DFT results

With r2SCAN-D4//ωB97X-D3(BJ), we obtain for the gas-phase ion-pair formation e⁻ + GeH2(OMe2) → GeH2⁻ + Me2O⁺ + e⁻ (remark: not checked against measurements) a thermochemical threshold at 0 K of 8.94 eV.